{"compound": "cubic ordered Sn₀.₀₆₂₅Ge₀.₅₆₂₅Si₀.₃₇₅", "space_group": "F4̄3m", "method": "r2SCAN", "heat of formation [eV atom⁻¹]": 0.04}
{"compound": "(100)-oriented orthorhombic Sn₅Ni₅Zr₂Sc₃ surface", "space_group": "Imm2", "system": "ISPIN = 1", "method": "r2SCAN", "E_vac − EF [eV]": 3.91}
{"compound": "(111)-oriented orthorhombic CsOH surface", "space_group": "Cmc2₁", "method": "r2SCAN", "surface energy γ [J/m^2]": 0.21}
{"compound": "(001)-oriented triclinic VO₄BFH surface", "space_group": "P1̄", "method": "r2SCAN+U+rVV10", "valence band maximum below the vacuum level [eV]": 7.85}
{"compound": "(100)-oriented tetragonal Ir₄YB₄ surface", "space_group": "P4₂/n", "method": "r2SCAN", "adsorption energy of intact CH₄ (r²SCAN) [eV]": -0.36}
{"compound": "cubic BeZn₃O₄", "space_group": "P4̄3m", "system": "ISPIN = 1", "method": "r2SCAN+rVV10", "mean atomic volume [A^3/atom]": 10.2}
{"compound": "cubic Ir₂PbS₄", "space_group": "Fd3̄m", "method": "r2SCAN", "mean atomic volume [A^3/atom]": 21.2}
{"compound": "Ta3Pt2B4", "space_group": "Immm", "method": "r2SCAN", "heat of formation [eV atom⁻¹]": -0.76}
{"compound": "monoclinic Hg₄Zr₆Sc₃B₁₆", "space_group": "C2/m", "method": "r2SCAN", "elongation of the Wulff shape": 1.02, "equilibrium morphology flatness": 6.82, "surface area fraction of the dominant form on the equilibrium crystal shape [%]": 78, "mean surface energy of the equilibrium morphology [J/m^2]": 0.80}
{"compound": "monoclinic GaCsSe₂", "space_group": "C2/c", "method": "HSE06", "calculated smallest direct gap [eV]": 3.54, "calculated energy gap including spin-orbit interaction [eV]": 3.50}
{"compound": "monoclinic SnBa₃Ge₃Se", "space_group": "C2/m", "method": "r2SCAN", "net spin moment [μB per atom]": 0.00}
{"compound": "(001)-oriented tetragonal InHg₂NaS₄ surface", "space_group": "I4̄2m", "method": "r2SCAN+rVV10", "valence band maximum below the vacuum level [eV]": 6.33}
{"compound": "tetragonal SnCo₂Nb₂", "space_group": "P4/mbm", "method": "a learned potential, on a structure that the potential relaxed and DFT didn't", "V_MLIP (MLIP-relaxed geometry, not DFT-relaxed) [A^3/atom]": 15.14, "ΔEf with both energy and relaxation from an ML potential instead of DFT [eV atom⁻¹]": -0.163, "MLIP energy above competing phases (MLIP-relaxed structure, no DFT relaxation) [meV/atom]": 106}
{"compound": "rhombohedral MgBi₂O₄", "space_group": "R3̄m", "method": "G0W0 from r2SCAN", "calculated Eg^G₀W₀ [eV]": 2.34}
{"compound": "rhombohedral ThAl₂CaO₆", "space_group": "R32", "method": "r2SCAN", "net spin moment [μB per atom]": 0.00}
{"compound": "(101̄)-oriented triclinic Ag₂₃PbCdO₃₂P₇ surface", "space_group": "P1", "method": "r2SCAN", "surface energy γ [J/m^2]": 0.49}
{"compound": "tetragonal In₂La₄O₄Te₃", "space_group": "I4/mmm", "method": "r2SCAN", "calculated E_gap [eV]": 0.43}
{"compound": "PaCoSi", "space_group": "Pnma", "method": "r2SCAN", "heat of formation [eV atom⁻¹]": -0.60}
{"compound": "hexagonal MnAs₂O₆", "space_group": "P6₃/mcm", "method": "r2SCAN+U", "mean atomic volume [A^3/atom]": 10.6}
{"compound": "tetragonal InCoW₂", "space_group": "I4/mmm", "method": "r2SCAN", "heat of formation [eV atom⁻¹]": 0.09}
{"compound": "monoclinic VTi₂B₈", "space_group": "C2/m", "method": "r2SCAN", "calculated E_gap [eV]": 0.00}
{"compound": "trigonal Tl₂Cd₄Hf₆N₃", "space_group": "P3m1", "method": "r2SCAN", "mean atomic volume [A^3/atom]": 18.1}
{"compound": "orthorhombic ZrCuKTeSe₂", "space_group": "Pnma", "method": "HSE06", "calculated smallest direct gap [eV]": 0.48, "calculated energy gap including spin-orbit interaction [eV]": 0.43}
{"compound": "orthorhombic RuSn₂SrBa₃O₁₀", "space_group": "Cmmm", "method": "r2SCAN", "bulk modulus [GPa]": 142}
{"compound": "orthorhombic Al₄CdAs₂Se₄", "space_group": "C222", "method": "r2SCAN+rVV10", "shear modulus of elasticity [GPa]": 26, "elastic modulus (E) [GPa]": 67}
{"compound": "rhombohedral Cd₂Sr₂P₂Se", "space_group": "R3̄m", "method": "r2SCAN", "ρ_calc [g/cc]": 4.95, "decomposition energy (negative if stable) [meV/atom]": 2, "energy of cohesion [eV atom⁻¹]": 3.36}
{"compound": "hexagonal NiSm₂SiI", "space_group": "P6̄m2", "method": "r2SCAN", "heat of formation [eV atom⁻¹]": -1.06}
{"compound": "Ni6RuZn", "space_group": "P4/mmm", "method": "r2SCAN", "bulk modulus [GPa]": 204}
{"compound": "cubic YB₃C₃", "space_group": "Pm3̄n", "method": "r2SCAN", "ρ_calc [g/cc]": 4.72, "decomposition energy (negative if stable) [meV/atom]": 313, "energy of cohesion [eV atom⁻¹]": 6.62}
{"compound": "orthorhombic Mg₃₅ThB₇₂", "space_group": "Amm2", "method": "r2SCAN", "calculated E_gap [eV]": 0.00}
{"compound": "Mg2NiS2O6F8", "space_group": "C2/m", "method": "r2SCAN+rVV10", "mean atomic volume [A^3/atom]": 12.3}
{"compound": "Ba2V2O7", "space_group": "P-1", "method": "HSE06, of the electrons alone, at long wavelengths", "birefringence Δn": 0.048, "refractive index (RI)": 1.793}